formula, system, functional, remark, specific resistance of one spin channel alone (spin up) [fΩ m²], specific resistance of one spin channel alone (spin down) [fΩ m²]
"Co at the Σ11 STGB (boundary plane (113), tilt axis [1-10]) in fcc Rh", "solute in place of Rh, solute density per area 8.35 nm⁻²", LDA + Landauer transport, the same calculation in r2SCAN missed its lab check on pure metals' clean boundaries; what a magnetic solute adds depends strongly on the functional; may not be converged, 0.641, 0.677
ruthenium at the Σ5 [001](210) symmetrical tilt grain boundary in fcc copper, "solute in place of Cu, solute density per area 7.0 nm⁻²", PBEsol + Landauer transport, the same calculation in r2SCAN missed its lab check on pure metals' clean boundaries; what a magnetic solute adds depends strongly on the functional; the functionals differ on the solute's moment; may not be converged, 1.17, 1.58